the reaction CH2C(C)CC* → CH2CCC* + C* on Ru(0001) by r2SCAN+rVV10//rev-vdW-DF2 (remark: not checked against measurements) -> reaction energy with each species adsorbed separately -0.24 eV